DFT results

rev-vdW-DF2//r²SCAN+rVV10 run on N-adsorbed NiAl(110) (θ = 8.7 N/nm², initially adsorbate-free surface), 0.92 nm² surface cell (remark: a rebuilt layer, which a real surface needn't reach; r2SCAN+rVV10 missed its lab check on level shifts; r2SCAN+rVV10's magnetism here may be an artefact; this coverage is unstable against its neighbours, or a lower structure was missed) finished: work function Φ = 4.08 eV, ΔWF vs. unmodified surface = -0.81 eV